First-principles data

TiW3O8 (Pm), temperature: 300, grain: 50, mass of: Ti, mass: 183.8; Boltzmann equation in r2SCAN+U, with Ti's mass set to 183.8; mean lattice thermal conductivity in grains of 50 nm at 300 K by the Boltzmann equation in r2SCAN+U, with one element's mass changed 2.77 W/(m K)
rhodium vanadium oxide RhVO4 (Cmcm), temperature: 300, grain: 50, mass of: Rh, mass: 204.0; Boltzmann equation in r2SCAN+U, with Rh's mass set to 204; mean lattice thermal conductivity in grains of 50 nm at 300 K by the Boltzmann equation in r2SCAN+U, with one element's mass changed 9.88 W/(m K)
copper indium gallium oxide Cu3In2GaO6 (P6_3/mcm), temperature: 300, grain: 50, mass of: Ga, mass: 114.8; Boltzmann equation in r2SCAN+U, with Ga's mass set to 114.8; mean lattice thermal conductivity in grains of 50 nm at 300 K by the Boltzmann equation in r2SCAN+U, with one element's mass changed 6.62 W/(m K)